DFT results

At the r²SCAN+D3(BJ)-ATM level, the (100) facet of Li4OBr2 (#139) (3.9 Å film) shows a surface energy per unit area of 0.5 J m⁻².